When Cd7NaO8 (Fmmm) (close pair) is calculated with r2SCAN, the minimum Na–Na separation is 3.284 angstrom.